DFT results

Within r2SCAN+rVV10, hexagonal MnSn2Zr6 (P-62m, hexagonal) is found to have a formation energy per atom of -0.38 eV atom⁻¹.
monoclinic CdGeMg4S4Te2 (Cm, monoclinic) was studied in r2SCAN, where its formation energy per atom equals -1.03 eV atom⁻¹.
Within AM05, monoclinic CdNaO2Rb (C2/c, monoclinic) is found to have a formation energy per atom of -1.22 eV atom⁻¹.
rhombohedral Ag2Br6Ru (R-3, rhombohedral) was studied in BEEF-vdW, where its formation energy per atom equals -0.49 eV atom⁻¹.
rhombohedral GaRu2Sc4Zn (R-3m, rhombohedral) was studied in rev-vdW-DF2 (remark: doubtful: it includes the strain energy of another functional's geometry), where its formation energy per atom equals -0.57 eV atom⁻¹.
Within SOGGA, Y7Ni2TeSe (Imm2) (remark: doubtful: it includes the strain energy of another functional's geometry) is found to have a formation energy per atom of -0.74 eV atom⁻¹.
Within GAM, Nb2Pt2S4Te3Se (P1) (remark: doubtful: it includes the strain energy of another functional's geometry) is found to have a formation energy per atom of -0.18 eV atom⁻¹.
Within r2SCAN+D3(BJ)-ATM, tetragonal H2PdZr2 (I4/mmm, tetragonal) is found to have a formation energy per atom of -0.61 eV atom⁻¹.
orthorhombic CuLi2PS4 (Aem2, orthorhombic) was studied in PBEsol, where its formation energy per atom equals -0.75 eV atom⁻¹.
Within r2SCAN, tetragonal Cr2Mo3N4Nb2W (I4mm, tetragonal) (remark: doubtful) is found to have a formation energy per atom of -0.63 eV atom⁻¹.
Within LDA, In3AlP2Sb2 (Cmm2) (remark: doubtful: it includes the strain energy of another functional's geometry) is found to have a formation energy per atom of -0.15 eV atom⁻¹.
Within r2SCAN, tetragonal Co3GaZr8 (P422, tetragonal) is found to have a formation energy per atom of -0.23 eV atom⁻¹.
inverse Heusler CoFe2Ge was studied in SCAN (remark: doubtful: it includes the strain energy of another functional's geometry), where its formation energy per atom equals -0.22 eV atom⁻¹.
Gd2S3-type Y2O3 (Pnma) was studied in PBEsol, where its formation energy per atom equals -3.59 eV atom⁻¹. In the lab, Y2O3 (Ia-3) shows a formation enthalpy of -1906 kJ/mol (298 K).
orthorhombic As3Ba4La4Sb (Amm2, orthorhombic) was studied in r2SCAN, where its formation energy per atom equals -1.10 eV atom⁻¹.
tetragonal NbSn8Ta3 (P422, tetragonal) was studied in r2SCAN+rVV10, where its formation energy per atom equals -0.03 eV atom⁻¹.
Within PBEsol, monoclinic Hg5MgSeTe5 (Cm, monoclinic) is found to have a formation energy per atom of -0.27 eV atom⁻¹.
Within r2SCAN, tetragonal Fe12Ge2InZn (I4/mmm, tetragonal) is found to have a formation energy per atom of 0.00 eV atom⁻¹.
monoclinic HfN4Se2Ti3 (Cm, monoclinic) was studied in PBEsol, where its formation energy per atom equals -1.47 eV atom⁻¹.
triclinic CdGe2O5 (P-1, triclinic) was studied in SOGGA (remark: doubtful: it includes the strain energy of another functional's geometry), where its formation energy per atom equals -1.60 eV atom⁻¹.
Within r2SCAN, monoclinic C3La2Mo2 (C2/m, monoclinic) is found to have a formation energy per atom of -0.33 eV atom⁻¹.
orthorhombic AlGa3Ir2Mn4Pt2Rh4 (Fmm2, orthorhombic) was studied in HSE06 (remark: doubtful: it includes the strain energy of another functional's geometry), where its formation energy per atom equals -0.84 eV atom⁻¹.
Within r2SCAN, monoclinic As2Bi3P2SbSc8 (C2/m, monoclinic) is found to have a formation energy per atom of -1.22 eV atom⁻¹.
tetragonal Ce2InPt2 (P4/mbm, tetragonal) was studied in OFR2 (remark: doubtful: it includes the strain energy of another functional's geometry), where its formation energy per atom equals -1.03 eV atom⁻¹.
Within vdW-DF-cx, TiNbRu3Al (Amm2) (remark: doubtful: it includes the strain energy of another functional's geometry) is found to have a formation energy per atom of -0.64 eV atom⁻¹.
Within LDA, rocksalt strontium sulphide (Fm-3m, cubic) (remark: doubtful: it includes the strain energy of another functional's geometry) is found to have a formation energy per atom of -2.30 eV atom⁻¹. Experimentally, it has a formation enthalpy of -108.3 kcal/mol (298 K).
Within HSE06, monoclinic BiCuSnTe3 (P2_1/m, monoclinic) (remark: doubtful: it includes the strain energy of another functional's geometry) is found to have a formation energy per atom of -0.18 eV atom⁻¹.
Ba2La4As3N2 (I4/mmm) was studied in HSE06 (remark: doubtful: it includes the strain energy of another functional's geometry), where its formation energy per atom equals -1.38 eV atom⁻¹.
Within PBEsol+D3(BJ), cubic As3La4N (Pm-3m, cubic) (remark: doubtful: it includes the strain energy of another functional's geometry) is found to have a formation energy per atom of -1.30 eV atom⁻¹.
Within HSE06+D3(BJ), monoclinic HfSSe3Sn (Pm, monoclinic) (remark: doubtful: it includes the strain energy of another functional's geometry) is found to have a formation energy per atom of -0.99 eV atom⁻¹.
Within PET-OMat-S (machine-learned potential), Zr3Au2Zn4 (C2/m) is found to have a formation energy per atom of -0.43 eV atom⁻¹.
monoclinic Al8GeIr2 (C2/m, monoclinic) was studied in PBEsol, where its formation energy per atom equals -0.46 eV atom⁻¹.